First-principles data

When the elementary step *CH + *O → *C + *OH over Mo(110) is calculated with harmonic transition-state theory on RPBE//rev-vdW-DF2, the log10 of the site-normalized forward rate constant in s⁻¹ at unit coverages, 200 °C is -8.2, the log10 of the site-normalized forward rate constant in s⁻¹ at unit coverages, 300 °C is -4.5, the log10 of the site-normalized forward rate constant in s⁻¹ at unit coverages, 400 °C is -1.9 and the log₁₀(k_−1/s⁻¹), reverse step, per site with θ = 1 for each reacting adsorbate, T = 300 °C is 6.8.
When the surface reaction CCH<sub>2</sub>CH<sub>2</sub>CCCHCHC* + O* ⟶ CCHCH<sub>2</sub>CCCHCHC* + OH* on the Ru(0001) slab is calculated with harmonic transition-state theory on optB88-vdW//rev-vdW-DF2 (remark: the same calculation in rev-vdW-DF2 missed its lab check on barriers), the log10 of the site-normalized forward rate constant in s⁻¹ at unit coverages, 200 °C is -3.4, the log10 of the site-normalized forward rate constant in s⁻¹ at unit coverages, 300 °C is -0.5, the log10 of the site-normalized forward rate constant in s⁻¹ at unit coverages, 400 °C is 1.6 and the log₁₀(k_−1/s⁻¹), reverse step, per site with θ = 1 for each reacting adsorbate, T = 300 °C is 4.4.